| Compound | Symmetry | Functional | Result |
|---|---|---|---|
| PbTlI₂Cl | Cmcm | hybrid DFT (HSE06) | theoretical lowest direct bandgap 3.21 eV; theoretical E_g (with SOC) 2.25 eV; theoretical lowest direct bandgap including spin-orbit interaction 2.25 eV |
| TiZnCs₂S₄ | Fddd | hybrid DFT (HSE06) | theoretical lowest direct bandgap 3.49 eV; theoretical E_g (with SOC) 3.49 eV |